Calculated properties

Task: estimate the DFT-HSE06 result for Tc at the Sn position (TcSn) in rutile tin dioxide (charge 0, spin 3/2, about D2h symmetry, nucleus: Tc with 6 O at 2.02 to 2.03 Å, part of the defect and with the most spin) (remark: transition-metal guests' couplings missed their lab check; the orbital term is left out, and may be large).
Answer: ⁹⁹Tc principal hyperfine coupling constant of smallest magnitude -323 MHz, ⁹⁹Tc principal hyperfine coupling constant of intermediate magnitude -331 MHz, largest-magnitude principal value of the ⁹⁹Tc hyperfine tensor -345 MHz and core-polarisation contribution to the ⁹⁹Tc Fermi contact term -80.1 MHz